Calculated properties

compound & case & theory & remark & result \\
\hline
bond scission in HCOOH* to give HCO* and OH* on Mo(110) with a pre-existing CO adlayer of density 7.1 nm⁻² & simulation cell of 1.12 nm² in the surface plane & optB88-vdW//rev-vdW-DF2 & the same calculation in rev-vdW-DF2 missed its lab check on clean surfaces' barriers; any barrier to entering the layer is left out & saddle-point energy with respect to the gaseous reactant -1.25 eV \\
reaction N2H4* → 2 NH2* on Ru(10-15) precovered with 1.2 dmbd per nm² & 1.69 nm² cell, dmbd: 2,3-dimethylbutadiene & r2SCAN+rVV10//rev-vdW-DF2 & the same calculation in rev-vdW-DF2 missed its lab check on clean surfaces' barriers; any barrier to entering the layer is left out & saddle-point energy with respect to the gaseous reactant -1.51 eV \\
Al(CH$_3$)$_2$Cl* → Al(CH$_3$)Cl* + CH$_3$* on Cl-precovered (7.5 nm⁻²) Al/Ni-terminated NiAl(110) & simulation cell of 0.94 nm² in the surface plane & optB88-vdW//rev-vdW-DF2 & the same calculation in rev-vdW-DF2 missed its lab check on clean surfaces' barriers; only an estimate, as no saddle converged & saddle-point energy with respect to the gaseous reactant 0.42 eV; transition-state destabilisation relative to the clean surface, both energies referenced to the gas (positive = less stable) 1.34 eV \\
SiH$_2$Cl$_2$* dissociation to SiH$_2$Cl* and Cl* on the Ni/Si-terminated NiSi(111) surface at a preadsorbed CH$_2$CHCH$_2$ coverage of 1.7 nm⁻² & simulation cell of 1.16 nm² in the surface plane & RPBE//rev-vdW-DF2 & any barrier to entering the layer is left out; the saddle is mainly another motion than the bond's breaking & saddle-point energy with respect to the gaseous reactant 0.59 eV \\
reaction Co(iPr-dad)2* → Co(CH3CH(CH3)NCHCNCH(CH3)CH3)(iPr-dad)* + H* on Si-terminated CoSi2(111) precovered with 4.0 CH3 per nm² & 1.49 nm² cell, iPr-dad: 1,4-diisopropyl-1,4-diazabutadiene & rev-vdW-DF2 & this method missed its lab check on clean surfaces' barriers; the layer rearranges into a higher form than its reference, and a lower one may exist; any barrier to entering the layer is left out & saddle-point energy with respect to the gaseous reactant -0.34 eV \\
bond scission step SiH$_2$I$_2$* → SiH$_2$I* + I* on the Co/Si-terminated (100) facet of CoSi decorated with Co adatoms at 20.5 nm⁻² & simulation cell of 1.17 nm² in the surface plane & optB88-vdW//rev-vdW-DF2 & the same calculation in rev-vdW-DF2 missed its lab check on clean surfaces' barriers; further bonds break past the saddle & saddle-point energy with respect to the gaseous reactant -1.37 eV \\
RhF$_6$(ads) → RhF$_5$(ads) + F(ads) on Rh(111) at a CH$_3$ precoverage of 6.0 nm⁻² & simulation cell of 1.01 nm² in the surface plane & optB88-vdW//rev-vdW-DF2 & the same calculation in rev-vdW-DF2 missed its lab check on clean surfaces' barriers; the search may have missed a lower arrangement of the layer; any barrier to entering the layer is left out & saddle-point energy with respect to the gaseous reactant -4.56 eV \\
the reaction Si3H8* → SiH3SiH2SiH2* + H* on Si-terminated C54-TiSi2(111) precovered with 4.4 CH3CH(CH3)O per nm² & 1.36 nm² cell & optB88-vdW//rev-vdW-DF2 & the same calculation in rev-vdW-DF2 missed its lab check on clean surfaces' barriers; the layer has a lower arrangement that the search missed; the saddle has no imaginary mode on a rigid slab; the surface itself rearranges; counts from the reactant's rearranged layer; the top may be too high, as its layer is in a higher form than the reactant's; the search may have missed a lower arrangement of the layer; the barrier may be too low, as DFT didn't follow the whole path & saddle-point energy with respect to the gaseous reactant 1.77 eV \\
the reaction WOF4* → WF4* + O* on Si-terminated tetragonal WSi2(112) precovered with 3.2 N(CH3)2 per nm² & 1.24 nm² cell & RPBE//rev-vdW-DF2 & the barrier may be too high, as the path starts above the reactants' lowest state; the surface itself rearranges; a lower path, on which other bonds change too, may exist; any barrier to entering the layer is left out; only an estimate, as no saddle converged; further bonds break past the saddle & saddle-point energy with respect to the gaseous reactant 2.08 eV \\
the reaction Si3H8* → SiH3SiH2SiH2* + H* on Ni-terminated δ-Ni2Si(100) (axes b < a < c) precovered with 2.9 CH2CHCH2 per nm² & 1.05 nm² cell & optB88-vdW//rev-vdW-DF2 & the same calculation in rev-vdW-DF2 missed its lab check on clean surfaces' barriers; the layer rearranges into a higher form than its reference, and a lower one may exist & saddle-point energy with respect to the gaseous reactant -1.52 eV; transition-state destabilisation relative to the clean surface, both energies referenced to the gas (positive = less stable) 1.67 eV \\
the reaction Ir(CH2CHCHCH2)(Cp)* → Ir(CH2CHCCH2)(Cp)* + H* on Ir(111) precovered with 5.6 NH per nm² & 1.61 nm² cell & rev-vdW-DF2 & this method missed its lab check on clean surfaces' barriers; the layer has a lower arrangement that the search missed; counts from the reactant's rearranged layer; the top may be too high, as its layer is in a higher form than the reactant's; the search may have missed a lower arrangement of the layer; any barrier to entering the layer is left out & saddle-point energy with respect to the gaseous reactant 0.20 eV \\
SiH$_3$N(CH$_3$)$_2$* → N(CH$_3$)$_2$* + SiH$_3$* on TaSi$_2$(10-12) with Si termination and a CH$_3$O precoverage of 7.9 per nm² & simulation cell of 1.53 nm² in the surface plane & RPBE//rev-vdW-DF2 & the layer has a lower arrangement that the search missed; the surface itself rearranges; counts from the reactant's rearranged layer; the top may be too high, as its layer is in a higher form than the reactant's; the search may have missed a lower arrangement of the layer; may include a further rebuilding of the surface; only an estimate, as no saddle converged & saddle-point energy with respect to the gaseous reactant 3.10 eV \\